{"compound": "wurtzite AlN", "space_group": "P63mc", "system": "Li on Al's site next to O on N's site, in its lowest form at each charge", "method": "HSE06 hybrid DFT", "remark": "not checked against measurements", "lowest principal value of the elastic dipole (positive if it expands the crystal) (charge -1, Fermi level at the valence band top) [eV]": -5.3, "middle principal value of the elastic dipole (positive if it expands the crystal) (charge -1, Fermi level at the valence band top) [eV]": 5.7, "highest principal value of the elastic dipole (positive if it expands the crystal) (charge -1, Fermi level at the valence band top) [eV]": 7.1}
{"compound": "a shorted capacitor of polar (Pca21) Hf0.5Zr0.5O2 (001) between Mo(110) electrodes", "system": "8 cation planes thick, ordered alloy, bcc Mo strained to fit the film, abrupt single-domain model, polarization counted from cubic fluorite, with 1/2 O removed and 1/2 F added for each outermost cation at its top interface, polarized away from the top interface, planes counted from the interface that the polarization points away from", "method": "r2SCAN+rVV10", "remark": "not checked against measurements", "mean cation Bader charge in cation plane 7 [e]": 2.66, "mean cation Bader charge in cation plane 8 [e]": 2.26}
{"compound": "HF* + O* -> OH* + F* step on the Rh(111) slab", "method": "r2SCAN+rVV10//rev-vdW-DF2", "remark": "not checked against measurements; the slab's lower magnetic state isn't used", "reaction energy (each species adsorbed separately) [eV]": -0.18}
{"compound": "O-deficient site (V_O) with 2 H added, close to the a-HfO₂/a-In₂O₃ interface", "system": "1.0 Å into the amorphous HfO2 from interface 1", "method": "r2SCAN meta-GGA", "remark": "one site in one model; a lower structure may be missing; not checked against measurements", "binding energy (positive if bound) relative to 2 free H atoms (charge +2 before and after) [eV]": 5.46}